DFT results

r²SCAN run on Fe-Sn compound Fe3Sn (Pm-3m) finished: density = 8.49 g/cm³, cohesive energy = 4.22 eV/atom, states at Fermi level = 0.393 per eV per atom
r2SCAN+U run on sodium cobalt oxide NaCo2O4 (Pmm2) finished: density = 4.52 g/cm³, energy above competing phases = 26 meV/atom
r2SCAN+rVV10 run on glaserite-type K3LuV2O8 finished: density = 3.97 g/cm³, energy above competing phases = -36 meV/atom, cohesive energy = 5.69 eV/atom
r²SCAN run on Ti3N4 (titanium(IV) nitride) (P2/c) finished: density = 4.47 g/cm³, cohesive energy = 6.33 eV/atom
r²SCAN run on potassium sodium aluminum hydride K2NaAlH5 (Cm) finished: density = 1.65 g/cm³, cohesive energy = 2.29 eV/atom
r2SCAN+rVV10 run on Li-Pd-In compound Li3Pd4In4 (P3m1) finished: density = 7.90 g/cm³, cohesive energy = 3.56 eV/atom, states at Fermi level = 0.347 per eV per atom
r²SCAN run on potassium platinum chromium sulfide K2PtCr9S16 (P-1) finished: density = 3.96 g/cm³, cohesive energy = 4.14 eV/atom
r²SCAN run on K-Os-In-Sn compound KOs2In6Sn3 (P6/mmm) finished: density = 8.12 g/cm³, cohesive energy = 3.49 eV/atom, states at Fermi level = 0.22 per eV per atom
r²SCAN run on Ti-Be-Al compound Ti2Be2Al (Cmmm) finished: density = 3.56 g/cm³, energy above competing phases = 12 meV/atom, states at Fermi level = 0.33 per eV per atom
GGA-PBE run on Zr2CH2 (P-3m1) finished: density = 6.07 g/cm³, cohesive energy = 5.77 eV/atom, states at Fermi level = 0.14 per eV per atom
r2SCAN+U run on TiTaMoO6 (P-31m) finished: density = 6.94 g/cm³
GGA-PBE run on Cs2Pt3S4 (Fmmm) finished: density = 6.30 g/cm³, energy above competing phases = -35 meV/atom, cohesive energy = 4.13 eV/atom
r²SCAN run on zinc beryllium palladium sulfide ZnBe2Pd2S5 (I-4m2) finished: density = 4.42 g/cm³, energy above competing phases = 29 meV/atom, cohesive energy = 4.05 eV/atom
HSEsol run on strontium silver arsenide SrAgAs (P-6m2) finished: density = 6.09 g/cm³, energy above competing phases = 56 meV/atom
r2SCAN+D4 run on SiH2IF (Cmc2_1) finished: density = 2.70 g/cm³, energy above competing phases = 43 meV/atom
r²SCAN run on PaTaN3 (R3c) finished: density = 11.69 g/cm³, cohesive energy = 7.30 eV/atom, states at Fermi level = 0.734 per eV per atom